Computed values

gaseous AlH2Br, name: bromodihydridoaluminium; ωB97M-V//ωB97X-D3(BJ); Al 3p share of the extra electron's orbital in the relaxed anion: 62 %; Al 3s share of the extra electron's orbital in the relaxed anion: 17 %; H 1s share of the extra electron's orbital in the relaxed anion: 8 %; Br 4p share of the extra electron's orbital in the relaxed anion: 7 %; share of the extra electron's orbital in the relaxed anion that lies outside the free atoms' occupied shells: 6 %; root-mean-square radius of the extra electron's orbital in the relaxed anion: 2.1 Å
surface reaction C5H5* + O* → cyclo[CCHCHCHCH]* + OH* over Ir(211); rev-vdW-DF2 (remark: this method missed its lab check); activation barrier from the separately adsorbed reactants: 1.74 eV